r2SCAN's harmonic phonons run on cubic perovskite RbMgH3 finished: zero-point shift of the gap at a fixed lattice, with r2SCAN's phonons = -448 meV, shift of the gap at 300 K at a fixed lattice, with r2SCAN's phonons = -475 meV
r2SCAN's harmonic phonons run on ordered In0.5Ga0.25Al0.25P [I-42m] finished: zero-point shift of the gap at a fixed lattice, with r2SCAN's phonons = -65 meV, shift of the gap at 300 K at a fixed lattice, with r2SCAN's phonons = -138 meV